{"formula": "180° DW on (100) in tetragonal Pb0.667Sr0.333TiO3", "case": "one random 180-site configuration", "xc": "r2SCAN+rVV10", "remark": "not checked against measurements; its three steps pass no Sr", "mean barrier for uniform one-step translation of the domain wall without kinks or nuclei [mJ/m²]": 26}
{"formula": "180° domain wall on the (010) plane of Pca2_1 Hf0.889La0.056Ta0.056O2", "case": "tetragonal pattern uninterrupted at the wall, in-register polar layers, 216-site random-alloy model, one configuration only", "xc": "LDA on r2SCAN+rVV10 geometries", "remark": "not checked against measurements", "mean barrier for the wall to move one step, held flat (with oxygen staying in its cation tetrahedron) [mJ/m²]": 85}
{"formula": "(10-10)-oriented 180° domain wall in Al0.583In0.417N with the wurtzite structure", "case": "IDB*-type inversion domain wall (zigzag), one random occupation of a 216-site cell", "xc": "LDA on r2SCAN+rVV10 geometries", "remark": "not checked against measurements; the path didn't fully converge", "mean barrier for uniform one-step translation of the domain wall without kinks or nuclei [mJ/m²]": 516}